Calculated properties

crystal, system, functional, remark, potential jump when doped with 3×10¹³ h⁺/cm² [mV], potential jump when doped with 1×10¹³ h⁺/cm² [mV], potential jump when doped with 0.3×10¹³ h⁺/cm² [mV], potential step at zero carrier density [mV], ΔV at ne = 0.3×10¹³ cm⁻² [mV], ΔV at ne = 1×10¹³ cm⁻² [mV]
a 3-layer stack of WS2 in AbA CaC AbA stacking, "sites lettered from the bottom, anions in capitals, doped by two symmetric gates, carriers at 300 K, atoms held fixed, steps are vacuum above minus below, each extrapolated to the plane midway between the outermost atoms", rev-vdW-DF2 with spin-orbit coupling, the same calculation in r2SCAN+rVV10 missed its lab check, 0.0, 0.0, 0.0, 0.0, 0.0, 0.0